| crystal | symmetry | method | energy of mixing from Cs2AlF5 and Cs2AlH5 in the P4/mmm structure [meV/atom] |
|---|---|---|---|
| Cs₂AlH₄F | P4/mmm | RPA@r2SCAN | 19.43 |